Computed values

[PBEsol on HSE06 geometries] 4H-SiC [P6_3mc], Au at an interstitial site (Au_i), 4H polytype, charge +2, spin 1/2, about Cs symmetry, nucleus: Au with 4 C at 2.04 to 2.38 Å and 1 Si at 2.31 Å, part of the defect, 2.1 Å from the atom with the most spin: net spin on the atom (in its Voronoi cell) = 0.152 electrons
[HSE06] m-HfO2, N–Ca complex (N_O–Ca_Hf), charge +1, spin 1, on the O site with 3 Hf at a mean 2.08 Å, about C1 symmetry, nucleus: Hf with 7 O at 2.06 to 2.30 Å and 1 N at 2.93 Å, 2.93 Å from the atom with the most spin: net spin on the atom (in its Voronoi cell) = 0.006 electrons, net p spin on the atom (in its PAW sphere) = 0.001 electrons, net d spin on the atom (in its PAW sphere) = 0.004 electrons